Mg₂In₁₂Sn₅ (C2/m) was studied in r2SCAN, where its average net Bader charge per Mg atom equals 1.45 e, its average net Bader charge per In atom equals -0.17 e and its average net Bader charge per Sn atom equals -0.17 e.
ZrRh6Zn5 (Cmmm) was studied in r2SCAN, where its average net Bader charge per Zr atom equals 1.72 e, its average net Bader charge per Rh atom equals -0.63 e and its average net Bader charge per Zn atom equals 0.41 e.
Ti₄CuC₃ (P6₃/mmc) was studied in r2SCAN, where its average net Bader charge per Ti atom equals 1.66 e, its average net Bader charge per Cu atom equals -0.96 e and its average net Bader charge per C atom equals -1.89 e.
Within r2SCAN, Ni₃AsP (P2₁/c) is found to have an average net Bader charge per Ni atom of 0.17 e, an average net Bader charge per As atom of -0.16 e and an average net Bader charge per P atom of -0.34 e.
Ti₂SbN (P6₃/mmc) was studied in r2SCAN, where its average net Bader charge per Ti atom equals 1.45 e, its average net Bader charge per Sb atom equals -0.96 e and its average net Bader charge per N atom equals -1.93 e.
Within r2SCAN, WCr₂Al (Fm3̄m) is found to have an average net Bader charge per W atom of -0.95 e, an average net Bader charge per Cr atom of -0.02 e and an average net Bader charge per Al atom of 1.00 e.
Within r2SCAN, Mg₃Bi (I4/mmm) is found to have an average net Bader charge per Mg atom of 0.90 e and an average net Bader charge per Bi atom of -2.69 e.
Within r2SCAN, NbVO5 (Pnma) is found to have an average net Bader charge per Nb atom of 2.97 e, an average net Bader charge per V atom of 2.32 e and an average net Bader charge per O atom of -1.06 e.
V₂W₆Mo (P3̄m1) was studied in r2SCAN, where its average net Bader charge per V atom equals 0.78 e, its average net Bader charge per W atom equals -0.28 e and its average net Bader charge per Mo atom equals 0.14 e.
Within r2SCAN, Nb₄Zn (Fmmm) is found to have an average net Bader charge per Nb atom of 0.12 e and an average net Bader charge per Zn atom of -0.47 e.
AgHg(SO4)2 (C2/m) was studied in r2SCAN, where its average net Bader charge per Ag atom equals 1.16 e, its average net Bader charge per Hg atom equals 1.31 e, its average net Bader charge per S atom equals 4.04 e and its average net Bader charge per O atom equals -1.32 e.
AlRuF₆ (R3̄) was studied in r2SCAN, where its average net Bader charge per Al atom equals 2.65 e, its average net Bader charge per Ru atom equals 1.90 e and its average net Bader charge per F atom equals -0.76 e.
Rh₅Be₇ (Immm) was studied in r2SCAN, where its average net Bader charge per Rh atom equals -2.14 e and its average net Bader charge per Be atom equals 1.53 e.
Y₂RhIrAl₄ (Amm2) was studied in r2SCAN, where its average net Bader charge per Y atom equals 1.68 e, its average net Bader charge per Rh atom equals -3.65 e, its average net Bader charge per Ir atom equals -4.30 e and its average net Bader charge per Al atom equals 1.15 e.
Y₃Mg₃PdPtCu (P6̄) was studied in r2SCAN, where its average net Bader charge per Y atom equals 1.58 e, its average net Bader charge per Mg atom equals 1.31 e, its average net Bader charge per Pd atom equals -2.60 e, its average net Bader charge per Pt atom equals -3.04 e and its average net Bader charge per Cu atom equals -3.04 e.
BiMnSnO6 (Pc) was studied in r2SCAN+U, where its average net Bader charge per Bi atom equals 2.63 e, its average net Bader charge per Mn atom equals 1.92 e, its average net Bader charge per Sn atom equals 2.60 e and its average net Bader charge per O atom equals -1.19 e.
Li2La3CmSb2O12 (P1) was studied in r2SCAN, where its average net Bader charge per Li atom equals 0.91 e, its average net Bader charge per La atom equals 2.17 e, its mean net Bader charge per curium atom equals 2.14 e, its average net Bader charge per Sb atom equals 3.00 e and its average net Bader charge per O atom equals -1.37 e.
Within r2SCAN, LaAuZnIn (F-43m) is found to have an average net Bader charge per La atom of 1.46 e, an average net Bader charge per Au atom of -1.14 e, an average net Bader charge per Zn atom of -0.35 e and an average net Bader charge per In atom of 0.03 e.
BaCuSn₂ (Cmmm) was studied in r2SCAN, where its average net Bader charge per Ba atom equals 1.24 e, its average net Bader charge per Cu atom equals -0.27 e and its average net Bader charge per Sn atom equals -0.48 e.
La₂Pd₄GeP₃ (P4mm) was studied in r2SCAN, where its average net Bader charge per La atom equals 1.62 e, its average net Bader charge per Pd atom equals -0.33 e, its average net Bader charge per Ge atom equals -0.06 e and its average net Bader charge per P atom equals -0.62 e.
Ca₂MnGeO₆ (P2₁/c) was studied in r2SCAN+U, where its average net Bader charge per Ca atom equals 1.60 e, its average net Bader charge per Mn atom equals 2.03 e, its average net Bader charge per Ge atom equals 2.55 e and its average net Bader charge per O atom equals -1.30 e.
Within r2SCAN+rVV10, tetradymite Bi₂Te₂S is found to have an average net Bader charge per Bi atom of 0.95 e, an average net Bader charge per Te atom of -0.45 e and an average net Bader charge per S atom of -1.00 e.
BaCaAuSi3 (Fmmm) was studied in r2SCAN, where its average net Bader charge per Ba atom equals 1.26 e, its average net Bader charge per Ca atom equals 1.43 e, its average net Bader charge per Au atom equals -1.23 e and its average net Bader charge per Si atom equals -0.49 e.
Hf₃V₂Ga₆ (Pmmn) was studied in r2SCAN, where its average net Bader charge per Hf atom equals 1.33 e, its average net Bader charge per V atom equals 0.56 e and its average net Bader charge per Ga atom equals -0.85 e.
Within r2SCAN, WCrSi₄ (P4/mmm) is found to have an average net Bader charge per W atom of 0.08 e, an average net Bader charge per Cr atom of 0.41 e and an average net Bader charge per Si atom of -0.12 e.
AcTc₂O₈Br (C2/m) was studied in r2SCAN, where its average net Bader charge per Ac atom equals 2.42 e, its average net Bader charge per Tc atom equals 2.64 e, its average net Bader charge per O atom equals -0.88 e and its average net Bader charge per Br atom equals -0.70 e.
Within r2SCAN, YRhBi (Pnma) is found to have an average net Bader charge per Y atom of 1.68 e, an average net Bader charge per Rh atom of -1.20 e and an average net Bader charge per Bi atom of -0.48 e.
Within r2SCAN+rVV10, C₁₆H₁₃BN₂ (P2₁) is found to have an average net Bader charge per C atom of -0.02 e, an average net Bader charge per H atom of 0.10 e, an average net Bader charge per B atom of 2.20 e and an average net Bader charge per N atom of -1.59 e.
V₂Ir₃Pt₃ (Pm) was studied in r2SCAN, where its average net Bader charge per V atom equals 1.41 e, its average net Bader charge per Ir atom equals -0.40 e and its average net Bader charge per Pt atom equals -0.54 e.
NaGaSeS (I2₁2₁2₁) was studied in r2SCAN+rVV10, where its average net Bader charge per Na atom equals 0.86 e, its average net Bader charge per Ga atom equals 1.22 e, its average net Bader charge per Se atom equals -0.99 e and its average net Bader charge per S atom equals -1.09 e.
LaNbRh₂Sb₂ (Pmn2₁) was studied in r2SCAN, where its average net Bader charge per La atom equals 1.46 e, its average net Bader charge per Nb atom equals 1.37 e, its average net Bader charge per Rh atom equals -1.06 e and its average net Bader charge per Sb atom equals -0.36 e.
Within r2SCAN, MgPd₈Sb₂ (Immm) is found to have an average net Bader charge per Mg atom of 1.61 e, an average net Bader charge per Pd atom of -0.36 e and an average net Bader charge per Sb atom of 0.64 e.